LDA run on TiNbO4 in I-4m2, (100) surface, 7.8 Å film (remark: doubtful: it includes the strain energy of another functional's geometry) finished: surface energy γ = 0.86 J/m²